DFT results

a Si vacancy near the SiO2 interface with fully relaxed (001)-oriented Si0.5Ge0.5 (8.9 Å from interface 2 on the Si0.5Ge0.5 side, at a site with 2 Ge and 2 Si nearest neighbours) was studied in TASK (remark: one site in one model; shallow levels aren't counted), where its lowest-energy charge state with the Fermi level at the Si0.5Ge0.5 valence band edge equals 0.00 e and its thermodynamically stable charge state at E_F = E_CBM in Si0.5Ge0.5 equals -2 e.